## NiSi2 [Fm-3m, cubic], V_Ni–O complex
r²SCAN results
remark: not checked against measurements
log10 of the vacancy-to-host-atom ratio at which half of the oxygen is trapped at 100 °C: -15.5
log10 of the vacancy-to-host-atom ratio at which half of the oxygen is trapped at 400 °C: -8.8
log10 of the vacancy-to-host-atom ratio at which half of the oxygen is trapped at 800 °C: -5.8